Simulation summary

PBEsol on HSE06 geometries run on β-Ga2O3 (C2/m), N on O's site next to S on O's site, charge 0, spin 1/2, on the O site with 3 Ga at a mean 1.91 Å and the O site with 3 Ga at a mean 1.87 Å, about C1 symmetry, nucleus: Ga with 4 O at 1.83 to 1.86 Å, 3.29 Å from the atom with the most spin (remark: this charge is never the stable one; the isotropic part lacks core polarization) finished: isotropic hyperfine parameter a(⁶⁹Ga) = -11.4 MHz, anisotropic part (A∥ − a_iso)/2 of the ⁶⁹Ga hyperfine interaction = 0.47 MHz